* BaSr2CaIr4 (Pm), 1 + 1 superlattice: PET-OMAD-S (machine-learned potential) volume per atom 27.0 A^3/atom
* Hf4Cr2ZnCd (Pmmm), 2 + 2 superlattice: r²SCAN+rVV10 volume per atom 17.8 A^3/atom